r2SCAN+rVV10 gives SiC0.72N0.28 glass (2.302 g/cc) (remark: a learned potential made the glass; this method failed its lab check; its conductivities tend to be low) a Allen-Feldman thermal conductivity (600 K) of 1.13 W/(m K). r2SCAN+rVV10 gives Zr-Pb-Ba-O glass (cation ratio Zr:Pb:Ba = 58:37:5) (remark: a learned potential made the glass; this method failed its lab check; its conductivities tend to be low) a Allen-Feldman thermal conductivity (100 K) of 0.304 W/(m K), a Allen-Feldman thermal conductivity (150 K) of 0.417 W/(m K), a Allen-Feldman thermal conductivity (200 K) of 0.498 W/(m K), a Allen-Feldman thermal conductivity (250 K) of 0.554 W/(m K), a Allen-Feldman thermal conductivity (400 K) of 0.640 W/(m K) and a Allen-Feldman thermal conductivity (500 K) of 0.666 W/(m K). r2SCAN+rVV10 predicts that amorphous Zr48La26Si14Ti12 oxide (remark: a learned potential made the glass) has a Cahill-Pohl minimum thermal conductivity at 300 K of 0.97 W/(m K), a Cahill-Pohl minimum thermal conductivity at high temperature of 1.1 W/(m K), a longitudinal speed of sound of 5.46 km/s and a transverse speed of sound of 2.80 km/s. r2SCAN+rVV10 predicts that amorphous Sb48Te29Se23 (remark: a learned potential made the glass; this method failed its lab check; its conductivities tend to be low) has a Allen-Feldman thermal conductivity (600 K) of 0.173 W/(m K).